lithium strontium hexafluoroaluminate (LiSAF) was studied in r²SCAN, where its Li-site Vzz equals 0.009 ×10²¹ V/m², its asymmetry parameter η of the Li EFG tensor equals 0.00, its Li quadrupolar coupling constant CQ (absolute value) equals 0.0083 MHz, its maximum lithium nuclear quadrupole resonance (NQR) frequency equals 0.0042 MHz, its Sr-site Vzz equals -4.41 ×10²¹ V/m² and its asymmetry parameter η of the Sr EFG tensor equals 0.00.

tetragonal SrCaAu (I4mm) was studied in r²SCAN, where its Sr-site Vzz equals -1.01 ×10²¹ V/m², its asymmetry parameter η of the Sr EFG tensor equals 0.00, its Sr quadrupolar coupling constant CQ (absolute value) equals 7.42 MHz, its maximum strontium nuclear quadrupole resonance (NQR) frequency equals 1.24 MHz, its Ca-site Vzz equals 1.03 ×10²¹ V/m² and its asymmetry parameter η of the Ca EFG tensor equals 0.00.

Within r²SCAN, monoclinic MnNiAs₄ (P2/m) is found to have a Mn-site Vzz of 1.86 ×10²¹ V/m², an asymmetry parameter η of the Mn EFG tensor of 0.56, a Mn quadrupolar coupling constant CQ (absolute value) of 14.8 MHz, a maximum manganese nuclear quadrupole resonance (NQR) frequency of 4.22 MHz, a Ni-site Vzz of 1.06 ×10²¹ V/m² and an asymmetry parameter η of the Ni EFG tensor of 0.59.

orthorhombic ordered LiI₀.₂₅Br₀.₂₅Cl₀.₅ (Pmn2₁) was studied in r²SCAN+rVV10, where its I-site Vzz equals -3.51 ×10²¹ V/m², its asymmetry parameter η of the I EFG tensor equals 0.65, its I quadrupolar coupling constant CQ (absolute value) equals 58.4 MHz, its maximum iodine nuclear quadrupole resonance (NQR) frequency equals 16.4 MHz, its Br-site Vzz equals 3.05 ×10²¹ V/m² and its asymmetry parameter η of the Br EFG tensor equals 0.77.